C₂₄H₂₆Br₂Si₂ [P1̄, #2] by r2SCAN+rVV10 → nearest-neighbour C–H distance 1.08 Å, C–C nearest-neighbor distance 1.22 Å, nearest-neighbour Si–C distance 1.83 Å, nearest-neighbour C–Br distance 1.90 Å
CaYIn₄ [Pmmm, #47] by DFT (r2SCAN) → In–In nearest-neighbor distance 2.84 Å, nearest-neighbour Y–In distance 3.38 Å, nearest-neighbour Ca–In distance 3.39 Å
Pd2CuAg [R-3m] by DFT (r2SCAN) → nearest-neighbour Pd–Cu distance 2.60 Å, Ag–Ag nearest-neighbor distance 2.78 Å
AuPClF3 [Pnma] by r2SCAN+rVV10 → nearest-neighbour P–F distance 1.54 Å, nearest-neighbour Au–P distance 2.18 Å, nearest-neighbour Au–Cl distance 2.30 Å
C₉H₁₁NO₄S [P2₁, #4] by r2SCAN+rVV10 → nearest-neighbour H–N distance 1.02 Å, nearest-neighbour C–H distance 1.08 Å, nearest-neighbour C–O distance 1.21 Å, C–C nearest-neighbor distance 1.39 Å, nearest-neighbour O–S distance 1.44 Å
BeGaF5 [C2/c] by DFT (r2SCAN) → nearest-neighbour Be–F distance 1.55 Å, nearest-neighbour Ga–F distance 1.89 Å
ordered Ba₀.₅Sr₀.₅AgO₂ [I4/mmm, #139] by DFT (r2SCAN) → nearest-neighbour Ag–O distance 2.12 Å, nearest-neighbour Ba–O distance 2.76 Å, nearest-neighbour Sr–O distance 2.76 Å
Cs2HgNbBr6 [R-3m] by r2SCAN+rVV10 → nearest-neighbour Nb–Br distance 2.58 Å, nearest-neighbour Hg–Br distance 3.57 Å, nearest-neighbour Cs–Br distance 3.74 Å
TiV₃Pd₁₂ [P4/mmm, #123] by DFT (r2SCAN) → nearest-neighbour V–Pd distance 2.71 Å, Pd–Pd nearest-neighbor distance 2.74 Å, nearest-neighbour Ti–Pd distance 2.74 Å
ordered SnTe₀.₂S₀.₈ [C2/m, #12] by r2SCAN+rVV10 → nearest-neighbour Sn–S distance 2.70 Å, nearest-neighbour Sn–Te distance 3.07 Å
CaY₃Sb₄ [P2/c, #13] by r2SCAN+rVV10 → nearest-neighbour Y–Sb distance 3.06 Å, nearest-neighbour Ca–Sb distance 3.15 Å
SrCuH₃ [Cmc2₁, #36] by DFT (r2SCAN) → nearest-neighbour Cu–H distance 1.61 Å, nearest-neighbour Sr–H distance 2.52 Å